Computed values

Li12Fe3Sn(HPO4)4(PO4)4 (P-1) was studied in r²SCAN+U, where its density ρ equals 3.18 g cm⁻³ and its energy above the convex hull of competing phases equals 52 meV per atom.